First-principles data

Formula & Symmetry & Functional & Result \\
\hline
wurtzite-stannite Ag2ZnGeS4 & - & r2SCAN & distance to the next valence band 0.04 eV \\
yttrium copper silicide (Y2CuSi3) & Fmmm & r2SCAN & formation energy -0.80 eV per atom \\
stannite-type Cu2HgGeTe4 & - & r2SCAN+rVV10 & wavelength (dip in reflectance) 550 nm; reflectance (dip in reflectance) 32 % \\
V2PtGe & P4/mmm & r2SCAN & formation energy -0.50 eV per atom \\
BaY2Si3O10 & P2_1/m & r2SCAN & field gradient Vzz (Ba) 9.57 ×10²¹ V/m²; field gradient's asymmetry (Ba) 0.21; quadrupole coupling size (Ba) 54.6 MHz; highest NQR line (Ba) 27.5 MHz; field gradient Vzz (Y) 5.93 ×10²¹ V/m²; field gradient's asymmetry (Y) 0.65 \\
Ti3PtAl2N & Fd-3m & r2SCAN & shear modulus 123 GPa; Young's modulus 303 GPa; Poisson ratio 0.23; density 7.06 g/cm³; hydrostatic bulk modulus 187 GPa; universal anisotropy index 0.01 \\
Ba2SrPbS4 & Imma & r2SCAN+rVV10 & field gradient Vzz (Sr) -1.11 ×10²¹ V/m²; field gradient's asymmetry (Sr) 0.11; quadrupole coupling size (Sr) 8.22 MHz; highest NQR line (Sr) 1.37 MHz; field gradient Vzz (Pb) 0.83 ×10²¹ V/m²; field gradient's asymmetry (Pb) 0.94 \\
sodium strontium cobalt hydride (NaSrCoH6) & F-43m & r2SCAN & elastic constant (C11) 81.9 GPa; elastic constant (C12) 22.7 GPa; elastic constant (C44) 26.3 GPa \\
antiperovskite Ca3PbO & - & r2SCAN & electron density of states mass 0.24 m_e; effective density of conduction states at 300 K 2.9e+18 per cm³; distance to the next conduction band 0.00 eV; hole mass 0.091 m_e; hole density of states mass 0.27 m_e; effective density of valence states at 300 K 3.6e+18 per cm³ \\
Hf8C2O & C2/m & r2SCAN & states at the Fermi level 0.37 per eV per atom \\
rubidium yttrium plutonium oxide (Rb3Y3PuO8) & R-3m & HSE06 & theoretical least direct gap 3.53 eV \\
V3Mo2Cr intermetallic & Cmmm & r2SCAN & theoretical band gap 0.00 eV \\